Relaxed structures from a DFT study of a free-standing (110) film of 6 cation layers cut from tetragonal (P42/nmc) ZrO2; indexed on a 3.6 × 3.6 × 5.2 Å cell, 2×1 cell, bare

They can include metastable forms, forms that only their symmetry keeps from distorting, and reference structures, such as a clean host or a free molecule. Many lattices were held, and may come from another functional. Learned potentials proposed many of the starting structures, and made any amorphous part.

A film (48 O and 24 Zr atoms), relaxed in r2SCAN+rVV10:
72
Lattice="10.1675 0 0 0 5.2038 0 0 0 29.5" pbc="T T F"
O 3.198 0.003 6.994
O 6.049 0.404 7.105
O 9.006 4.999 7.129
O 1.001 2.347 7.186
Zr 4.686 4.373 7.908
Zr 10.018 3.674 8.101
Zr 2.242 1.244 8.204
Zr 7.589 0.642 8.302
O 8.518 2.459 8.64
O 3.608 2.711 8.631
O 1.248 4.773 9.237
O 6.284 4.427 9.393
O 3.797 5.177 9.612
O 8.881 4.817 9.747
O 6.566 1.709 9.997
O 1.358 2.049 10.009
Zr 2.765 3.49 10.518
Zr 7.706 3.301 10.585
Zr 0.204 0.53 10.962
Zr 5.315 0.518 10.988
O 9.106 2.09 11.425
O 4.054 2.182 11.381
O 1.306 4.171 11.915
O 6.38 4.144 12
O 3.807 4.581 12.246
O 8.917 4.555 12.304
O 1.063 1.393 12.717
O 6.145 1.406 12.735
Zr 4.873 2.992 13.216
Zr 9.962 2.989 13.213
Zr 2.334 0.081 13.618
Zr 7.441 0.069 13.632
O 3.583 1.677 14.086
O 8.668 1.69 14.089
O 1.262 3.703 14.594
O 6.342 3.699 14.595
O 3.824 4.11 14.907
O 8.912 4.114 14.906
O 1.503 0.932 15.414
O 6.586 0.919 15.412
Zr 2.753 2.527 15.881
Zr 7.813 2.539 15.869
Zr 0.214 4.821 16.284
Zr 5.292 4.824 16.287
O 4.024 1.216 16.783
O 9.109 1.202 16.766
O 6.337 3.257 17.197
O 1.28 3.231 17.255
O 8.874 3.668 17.501
O 3.781 3.642 17.585
O 1.033 0.427 18.12
O 6.148 0.518 18.076
Zr 4.882 2.078 18.538
Zr 9.939 2.09 18.513
Zr 7.547 4.511 18.916
Zr 2.321 4.321 18.982
O 3.728 0.56 19.491
O 8.688 0.898 19.503
O 6.373 2.994 19.754
O 1.289 2.635 19.889
O 8.97 3.385 20.108
O 3.839 3.039 20.263
O 6.737 0.148 20.861
O 1.479 5.101 20.869
Zr 7.666 1.965 21.199
Zr 2.844 1.363 21.296
Zr 5.236 4.136 21.399
Zr 0.401 3.438 21.592
O 4.086 0.26 22.314
O 9.206 2.201 22.395
O 6.249 2.812 22.372
O 1.889 2.604 22.506
